First-principles data

Q: What does HISS give for the (001) face of RuPt2 [I4/mmm, #139] (5.8-Å-thick slab) (remark: doubtful)?
A: The near-Fermi-level density of states (DOS, window half-width ≈ 0.2 eV) is 0.722 states/eV per atom.

Q: What does PBEsol give for the (110) face of CaMgAuIn [C2/m, #12] (12.4-Å-thick slab)?
A: The near-Fermi-level density of states (DOS, window half-width ≈ 0.2 eV) is 0.559 states/eV per atom.